[r²SCAN on r²SCAN+rVV10 geometries] unsupported 6-cation-layer (001) slab cleaved from ferroelectric o-ZrO2 (Pca21), polar axis c, in-plane lattice relaxed, with areas as cut, with 1 × (OH⁻ added on the positive face and H⁺ added on the negative face) per 27 Å² cell (remark: not checked against measurements; sensitive to the arrangement of H): vacuum level offset ΔE_vac (positive polar face minus negative polar face) = 0.00 eV
[LDA on r²SCAN+rVV10 geometries] isolated HfO2(011) slab of 5 cation layers cleaved from the bulk polar orthorhombic Pmn21 phase, orientation given for a 3.4 × 5.1 × 3.8 Å bulk cell, fluorine added as F⁻ to the positive face and substituted for oxygen on the negative face, 1 per face per 43 Å² cell (remark: not checked against measurements; it may have no barrier to the lower form; only metastable): vacuum level offset ΔE_vac (positive polar face minus negative polar face) = 0.38 eV
[r²SCAN on r²SCAN+rVV10 geometries] unsupported 3-cation-layer (111) slab cleaved from ferroelectric o-Hf0.5Zr0.5O2 (Pca21), Ps along c, interleaved Hf and Zr atomic layers, H⁺(ads) on the negative surface and OH⁻(ads) on the positive, 1 each per 45 Å² cell (remark: not checked against measurements; sensitive to the arrangement of H): vacuum level offset ΔE_vac (positive polar face minus negative polar face) = 0.42 eV
[LDA on r²SCAN+rVV10 geometries] 6-cation-layer free-standing (0001) slab of hexagonal wurtzite AlN (P63mc), (2×2) surface cell, OH⁻ on the positive face and H⁺ on the negative face, 4 of each added per 33 Å² (remark: not checked against measurements; unsure, as the film's gap is nearly or fully closed in r2SCAN+rVV10; sensitive to the arrangement of H): vacuum level offset ΔE_vac (positive polar face minus negative polar face) = 2.08 eV